[PBEsol] K3Au3As2 (R-3m, #166): conduction-band effective mass = 0.20 m_e
[HSE06] Y2RuFe3 (P63/mmc), (10-10) surface, 8.7 Å film: electronic density of states near the Fermi level (within about 0.2 eV) = 0.477 states/eV per atom, spin polarisation near the Fermi level = -22.01 %, largest atomic spin magnetic moment = 3.165 Bohr magnetons
[HSE06] PdAu2Zn2 (R-3m), (0001) surface, 9.5 Å film (remark: doubtful): work function φ = 4.44 eV
[SCAN+rVV10] Na2Li2SrP2 (R-3m, #166), (11-20) surface plane, t_film = 6.6 Å: calculated minimum direct energy gap = 0.987 eV